Calculated properties

At the DFT-PBEsol level, Mn at an interstitial site in gallium arsenide (in the lowest-energy configuration along its migration path) (remark: a rival form or path lies close; the same calculation in r2SCAN missed its lab check) shows a relaxation volume (charge +1, Fermi level at the valence band top) of 13.8 Å³ and a relaxation volume (charge +1, Fermi level at the conduction band bottom) of 30.9 Å³.